DFT results

Formula; Symmetry; System; Theory; Remark; Highest-frequency Γ mode without LO–TO splitting [cm⁻¹]
chalcopyrite AlCuSe₂; -; -; PBEsol; without LO-TO splitting; 360
orthorhombic AlGa₂As₃; Imm2, orthorhombic; +1.5% equibiaxial strain in (001); PBEsol; without LO-TO splitting; 346
CsCl-type AlCo; -; -; r2SCAN; without LO-TO splitting; 348
monoclinic AlSe; C2/m, monoclinic; -; r2SCAN+D3(BJ); without LO-TO splitting; 472
orthorhombic TiZrPb₂O₆; Amm2, orthorhombic; -; SevenNet-0 (machine-learned potential); without LO-TO splitting; 779
cubic Na₃SbSe₄; -; -; PET-OMat-S (machine-learned potential); without LO-TO splitting; 239
B2 MoW; -; -; PBEsol; without LO-TO splitting; 187
hexagonal TaN; P6₃/mmc, hexagonal; -1.5% equibiaxial strain in (0001); PET-OMat-S (machine-learned potential); without LO-TO splitting; 522